Calculated properties

Compound & Space group & System & Method & Result \\
\hline
HgInGa$_{4}$S$_{8}$ & P$\bar{4}$2m & - & DFT (r2SCAN) & density ρ 4.303 g/cc; ⟨d$_{NN}$⟩ 2.348 Å; unit cell dimension a 5.226 Å; lattice constant c 12.02 Å; mean bond length between the S site and its 3 nearest neighbours 2.408 Å \\
MgHfYAg & P4mm & - & DFT (r2SCAN) & density ρ 7.207 g/cc; ⟨d$_{NN}$⟩ 3.010 Å; unit cell dimension a 3.280 Å; lattice constant c 8.558 Å; mean bond length between the Y site and its 12 nearest neighbours 3.360 Å \\
C$_{8}$H$_{18}$As$_{2}$O$_{4}$ & C2/m & - & r2SCAN+D3(BJ) & density ρ 1.631 g/cc; ⟨d$_{NN}$⟩ 1.146 Å; unit cell dimension a 12.98 Å; lattice parameter b 6.867 Å; lattice constant c 8.036 Å; β (conventional cell) 111.2 degrees \\
PdCo$_{3}$Au$_{3}$In$_{5}$ & P3m1 & - & DFT (r2SCAN) & density ρ 10.36 g/cc; ⟨d$_{NN}$⟩ 2.695 Å; unit cell dimension a 5.341 Å; lattice constant c 9.398 Å; mean bond length between the Co site and its 10 nearest neighbours 2.678 Å \\
SnIn$_{2}$Se$_{4}$ & R$\bar{3}$m & 20% unlike-species pairs, R$\bar{3}$m ordering & r2SCAN+rVV10 & density ρ 6.117 g/cc; ⟨d$_{NN}$⟩ 2.743 Å; unit cell dimension a 4.001 Å; lattice constant c 78.05 Å \\
Mg$_{2}$SiGe$_{2}$ & R3m & - & DFT (r2SCAN) & density ρ 2.978 g/cc; ⟨d$_{NN}$⟩ 2.539 Å; unit cell dimension a 3.712 Å; lattice constant c 62.22 Å; mean bond length between the Mg site and its 4 nearest neighbours 2.907 Å \\
Hf$_{2}$VWC$_{4}$ & C2/m & - & DFT (r2SCAN) & density ρ 12.12 g/cc; ⟨d$_{NN}$⟩ 2.187 Å; unit cell dimension a 10.45 Å; lattice parameter b 3.138 Å; lattice constant c 5.432 Å; β (conventional cell) 100.0 degrees \\
ZrSe & P6$_{3}$/mmc & - & DFT-PBEsol & density ρ 7.317 g/cc; ⟨d$_{NN}$⟩ 2.726 Å; unit cell dimension a 3.477 Å; lattice constant c 7.377 Å; mean bond length between the Zr site and its 6 nearest neighbours 2.726 Å \\
PbBiSbB$_{2}$O$_{7}$ & R3 & - & hybrid DFT (HSE06) & density ρ 6.840 g/cc; ⟨d$_{NN}$⟩ 1.656 Å; unit cell dimension a 5.053 Å; lattice constant c 22.12 Å; mean bond length between the Pb site and its 6 nearest neighbours 2.633 Å \\
InY2Pd3 & P4/mmm & - & DFT (r2SCAN) & density ρ 8.403 g/cc; ⟨d$_{NN}$⟩ 2.943 Å; mean bond length between the In site and its 8 nearest neighbours 2.867 Å \\
BaPbAg$_{2}$Te$_{2}$F$_{2}$ & P4mm & - & DFT (r2SCAN) & density ρ 7.403 g/cc; ⟨d$_{NN}$⟩ 2.752 Å; unit cell dimension a 4.409 Å; lattice constant c 9.849 Å; mean bond length between the Pb site and its 4 nearest neighbours 2.656 Å \\
chalcopyrite magnesium germanium diarsenide & - & - & DFT-PBEsol & density ρ 4.151 g/cc; ⟨d$_{NN}$⟩ 2.484 Å; unit cell dimension a 5.974 Å; lattice constant c 11.06 Å; mean bond length between the Mg site and its 4 nearest neighbours 2.614 Å \\
ZrNb2WS8 & P3m1 & - & r2SCAN+D3(BJ) & density ρ 5.021 g/cc; ⟨d$_{NN}$⟩ 2.478 Å; unit cell dimension a 3.343 Å; lattice constant c 24.51 Å; mean bond length between the W site and its 6 nearest neighbours 2.446 Å \\
Al$_{6}$MoO$_{12}$ & R$\bar{3}$ & - & hybrid DFT (HSE06) & density ρ 4.386 g/cc; ⟨d$_{NN}$⟩ 1.856 Å; unit cell dimension a 8.574 Å; lattice constant c 8.026 Å; mean bond length between the Al site and its 6 nearest neighbours 1.932 Å \\
PtAuPb$_{2}$ & Pmma & - & DFT (r2SCAN) & density ρ 14.19 g/cc; ⟨d$_{NN}$⟩ 2.833 Å; unit cell dimension a 5.773 Å; shortest Au–X distance (X any atom) 2.854 Å \\
TiPt$_{4}$SSe$_{9}$ & P3m1 & - & r2SCAN+rVV10 & density ρ 8.086 g/cc; ⟨d$_{NN}$⟩ 2.509 Å; unit cell dimension a 3.687 Å; lattice constant c 27.40 Å; mean bond length between the Ti site and its 6 nearest neighbours 2.539 Å \\
Nb$_{4}$Ru$_{5}$Ag & C2/m & - & DFT (r2SCAN) & density ρ 10.38 g/cc; ⟨d$_{NN}$⟩ 2.630 Å; unit cell dimension a 14.55 Å; lattice parameter b 4.240 Å; lattice constant c 5.426 Å; β (conventional cell) 109.7 degrees \\
CdPbAs$_{2}$ & Amm2 & - & DFT (r2SCAN) & density ρ 6.455 g/cc; ⟨d$_{NN}$⟩ 2.662 Å; unit cell dimension a 8.846 Å; lattice parameter b 8.785 Å; lattice constant c 12.43 Å; mean bond length between the Pb site and its 4 nearest neighbours 2.756 Å \\
Fe4Co3Ni & I4/mmm & - & DFT-PBEsol & density ρ 8.677 g/cc; ⟨d$_{NN}$⟩ 2.418 Å; unit cell dimension a 3.969 Å; lattice constant c 11.15 Å; mean bond length between the Ni site and its 12 nearest neighbours 2.551 Å \\
AgAu$_{2}$Fe$_{4}$ & Cmmm & - & DFT-PBEsol & density ρ 12.21 g/cc; ⟨d$_{NN}$⟩ 2.511 Å; unit cell dimension a 2.896 Å; lattice parameter b 23.87 Å; lattice constant c 2.853 Å; mean bond length between the Ag site and its 14 nearest neighbours 2.797 Å \\
Ga$_{4}$AlN$_{3}$As$_{2}$ & Cm & - & DFT (r2SCAN) & density ρ 5.524 g/cc; ⟨d$_{NN}$⟩ 2.042 Å; unit cell dimension a 11.49 Å; lattice parameter b 3.496 Å; lattice constant c 8.662 Å; β (conventional cell) 120.6 degrees \\
BaCaY4O8 & F-43m & - & hybrid DFT (HSE06) & density ρ 4.713 g/cc; ⟨d$_{NN}$⟩ 2.294 Å; unit cell dimension a 9.766 Å; mean bond length between the Ba site and its 4 nearest neighbours 2.467 Å \\
Y2BiTe & Fd-3m & - & DFT (r2SCAN) & density ρ 7.003 g/cc; ⟨d$_{NN}$⟩ 3.117 Å; unit cell dimension a 12.50 Å \\
Co$_{6}$HfTiNbSi$_{6}$ & Fmm2 & - & DFT (r2SCAN) & density ρ 7.315 g/cc; ⟨d$_{NN}$⟩ 2.324 Å; unit cell dimension a 5.151 Å; lattice parameter b 9.599 Å; lattice constant c 15.45 Å; mean bond length between the Nb site and its 16 nearest neighbours 2.913 Å \\